Simulation summary

Q: What does RPBE give for one adsorbed Mg atom on an Ru(10-10) substrate (remark: the same calculation in r2SCAN+rVV10 missed its lab check on metal adatoms; the program warned about an electronic state; the slab's magnetism may be an artefact)?
A: The adsorption energy from the free atom (negative if bound) is -2.233 eV.

Task: estimate the RPBE result for one adsorbed Sn atom on an Fe(100) substrate (remark: the same calculation in r2SCAN+rVV10 missed its lab check on metal adatoms).
Answer: adsorption energy from the free atom (negative if bound) -3.672 eV

Q: What does DFT (PBEsol) give for a single Si adatom on Pt(100) (remark: not checked against measurements)?
A: The adsorption energy from the free atom (negative if bound) is -7.813 eV.

Task: estimate the r²SCAN+rVV10 result for one W adatom on the Cu(100) surface biaxially compressed by 3% (remark: this method missed its lab check on metal adatoms; the adatom is metastable, as it's lower once it enters or rearranges the surface; functionals disagree on its spin).
Answer: adsorption energy from the free atom (negative if bound) -3.508 eV

Task: estimate the DFT (PBEsol) result for an isolated W adatom on Mo(110) whose top layer contains Ag at a fraction of 1/4 (remark: the same calculation in r2SCAN+rVV10 missed its lab check on metal adatoms; the adatom is metastable, as it's lower once it enters or rearranges the surface; the added element's arrangement is assumed).
Answer: adsorption energy from the free atom (negative if bound) -7.395 eV

Q: What does RPBE give for a single Pd adatom on Ta(100) (remark: the same calculation in r2SCAN+rVV10 missed its lab check on metal adatoms)?
A: The adsorption energy from the free atom (negative if bound) is -4.558 eV.

Q: What does r²SCAN+rVV10 give for an isolated Cu adatom on Al(111) whose top layer contains Bi at a fraction of 1/4 (remark: this method missed its lab check on metal adatoms; the adatom is metastable, as it's lower once it enters or rearranges the surface; the adatom is partly embedded, or the surface buckles under it; the added element's arrangement is assumed)?
A: The adsorption energy from the free atom (negative if bound) is -3.417 eV.

Task: estimate the RPBE result for one adsorbed P atom on an W(110) substrate (remark: not checked against measurements).
Answer: adsorption energy from the free atom (negative if bound) -5.590 eV